Simulation summary

## isolated slab with 6 metal-atom layers built from bulk ferroelectric Pca21 Hf₀.₅Zr₀.₅O₂ in the (001) orientation, polar axis c, Hf and Zr in alternate planes, at +3% biaxial strain, bare, faces named by its polarization as cut
r2SCAN+rVV10 results
remark: not checked against measurements; the film left that phase as it relaxed, and what it became depends on the search
effective coordination number (ECoN) of cation layer 1 from the positive polar face: 5.1
effective coordination number (ECoN) of cation layer 2 from the positive polar face: 6.6
effective coordination number (ECoN) of cation layer 3 from the positive polar face: 6.7
effective coordination number (ECoN) of cation layer 4 from the positive polar face: 6.7
effective coordination number (ECoN) of cation layer 5 from the positive polar face: 6.6
effective coordination number (ECoN) of cation layer 6 from the positive polar face: 5.1

## a free-standing (111) film of 5 cation layers cut from polar orthorhombic (Pca21) HfO2, polar axis c, with 1 HF taken up on each face per 45 Å² cell
r2SCAN+rVV10 results
remark: not checked against measurements
effective coordination number (ECoN) of cation layer 1 from the positive polar face: 5.9
effective coordination number (ECoN) of cation layer 2 from the positive polar face: 6.7
effective coordination number (ECoN) of cation layer 3 from the positive polar face: 6.6
effective coordination number (ECoN) of cation layer 4 from the positive polar face: 6.5
effective coordination number (ECoN) of cation layer 5 from the positive polar face: 6.0

## c-ZrO₂ (111) slab in vacuum (Fm-3m, 5 cation layers), adsorbate density 4 H₂O/45 Å² on each face
r2SCAN+rVV10 results
remark: not checked against measurements; the film left that phase as it relaxed, and what it became depends on the search
layer-resolved ECoN averaged over both slab faces, cation layer 1 from the surface: 6.0
layer-resolved ECoN averaged over both slab faces, cation layer 2 from the surface: 6.4
layer-resolved ECoN averaged over both slab faces, cation layer 3 from the surface: 6.4

## freestanding Al₂O₃ thin film with (100) surfaces and 6 cation layers derived from the bulk θ structure (C2/m), indexed on a 11.8 × 2.9 × 5.6 Å cell, 2×1 cell, with 2 × (O replaced by 2 F) on each face per 33 Å² cell
r2SCAN+rVV10 results
remark: not checked against measurements
layer-resolved ECoN averaged over both slab faces, cation layer 1 from the surface: 4.6
layer-resolved ECoN averaged over both slab faces, cation layer 2 from the surface: 4.9
layer-resolved ECoN averaged over both slab faces, cation layer 3 from the surface: 4.9

## isolated TiO₂(110) slab of 12 cation layers cleaved from bulk anatase (I41/amd), adsorbate density 1 H₂O/25 Å² on each face
r2SCAN+rVV10 results
remark: not checked against measurements
layer-resolved ECoN averaged over both slab faces, cation layer 1 from the surface: 4.7
layer-resolved ECoN averaged over both slab faces, cation layer 2 from the surface: 5.8
layer-resolved ECoN averaged over both slab faces, cation layer 3 from the surface: 6.0
layer-resolved ECoN averaged over both slab faces, cation layer 4 from the surface: 5.9
layer-resolved ECoN averaged over both slab faces, cation layer 5 from the surface: 6.0
layer-resolved ECoN averaged over both slab faces, cation layer 6 from the surface: 6.0

## (210) slab in vacuum with 16 cation layers cleaved from bulk rock-salt MgO (space group Fm-3m), no adsorbates
r2SCAN+rVV10 results
remark: not checked against measurements
layer-resolved ECoN averaged over both slab faces, cation layer 1 from the surface: 3.9
layer-resolved ECoN averaged over both slab faces, cation layer 2 from the surface: 4.9
layer-resolved ECoN averaged over both slab faces, cation layer 3 from the surface: 5.8
layer-resolved ECoN averaged over both slab faces, cation layer 4 from the surface: 6.0
layer-resolved ECoN averaged over both slab faces, cation layer 5 from the surface: 6.0
layer-resolved ECoN averaged over both slab faces, cation layer 6 from the surface: 6.0

## free-standing (110) film of 3 cation layers cut from zinc blende (F-43m) GaN, orientation given in the axes of a 4.5 × 4.5 × 4.5 Å cell, both faces clean
r2SCAN+rVV10 results
remark: not checked against measurements
layer-resolved ECoN averaged over both slab faces, cation layer 1 from the surface: 2.9
layer-resolved ECoN averaged over both slab faces, cation layer 2 from the surface: 4.0